Calculated properties

Crystal	Symmetry	Case	Theory	Remark	Result
m-HfO2	-	Va_O–Mg_Hf center, on O bonded to 4 Hf at 2.20 Å on average, magnetization 1 μB per cell at charge -1 and 0 μB per cell at charge -2, not the lowest-energy form at charge -1	HISS	such values missed their lab check	vertical emission energy if radiative (electron capture at charge -1) 0.53 eV; vertical photoionization energy (electron release from charge -2) 2.66 eV
a-InGaZnO (In:Ga:Zn = 1:2:1)	-	O atom (bonded to 3 In and 1 Ga at 1.86 to 2.32 Å), defect-free quenched configuration #5	r2SCAN with semicore states	such values missed their lab check; a learned potential made the glass; the sign means little, as η is near 1	quadrupole coupling C_Q of ¹⁷O -2.47 MHz
perovskite CaTiO3 with 1 In for Ti and 1 Nb for Ti in 8 formula units	-	lowest arrangement found, stress-free, space group P1	r2SCAN+rVV10	not checked against measurements	share of O in the valence band edge 0.87; share of In in the valence band edge 0.08; share of Ti in the conduction band edge 0.76; share of Nb in the conduction band edge 0.18; share of O in the conduction band edge 0.05
rutile TiO2	-	W_Ti defect, overall spin moment 1 μB when the defect charge is +1, 2 μB when it is 0	DD-r2SCAN	depends on the cell's size; such values missed their lab check	relaxation energy (charge +1, from the geometry of charge 0) 0.86 eV; Huang Rhys factor (charge +1, from the geometry of charge 0) 16; effective phonon energy (charge +1, along the +1/0 configuration coordinate) 47 meV; effective phonon energy (charge 0, along the +1/0 configuration coordinate) 40 meV
HfS2(0001) surface	P-3m1	1T, slab thickness 17.6 Å, relaxed in 1×1, interplanar spacing at the cut 3.00 Å, S outermost on both surfaces, for Hf lying 1.44 Å under the outermost atom	r2SCAN+rVV10	-	outward displacement from the bulk site 0.00 Å; lateral displacement from the bulk site 0.00 Å; Bader charge 2.18 e; shortest Hf-S distance 2.54 Å
the reaction Ru(CH2CHCHCH2)(PhEt)* + O* → Ru(PhEt)* + CH2CHCHCH2O* on Ru(0001) precovered with 7.5 O per nm²	-	1.59 nm² cell, PhEt: ethylbenzene	harmonic transition-state theory on optB88-vdW//rev-vdW-DF2	the same calculation in rev-vdW-DF2 missed its lab check on clean surfaces' barriers; an adsorbate's ring lies on the surface, and has nearly left its metal; an adsorbed state may be short-lived; the barrier may be far too high, as the path may not begin at the reactant's lowest pose; only an estimate, as no saddle converged; may be too fast, as any rise to the separated fragments isn't counted	log10 of the forward rate constant in s⁻¹ (200 °C, per site at unit coverages) -8.1; log10 of the forward rate constant in s⁻¹ (300 °C, per site at unit coverages) -4.2; log10 of the forward rate constant in s⁻¹ (400 °C, per site at unit coverages) -1.5
substitutional Sn on the Pd site in amorphous Pd80Si20	-	averaged over sites	RPBE on r2SCAN geometries	the same calculation in r2SCAN missed its lab check; a learned potential made the glass; some hops differ from the host atom's; sites were chosen for an easy hop of the host's atom	activation energy of the vacancy hop relative to Pd's own (barrier difference less binding) -0.45 eV
hexagonal La2O3	P-3m1	C_La defect, overall spin moment 1 μB when the defect charge is +2, 0 μB when it is +1	DD-r2SCAN	the same atoms are lower as another defect	mass-weighted displacement ΔQ between the charge states (+2/+1) 4.01 amu^½ Å; largest displacement of an atom between the charge states (+2/+1) 0.27 Å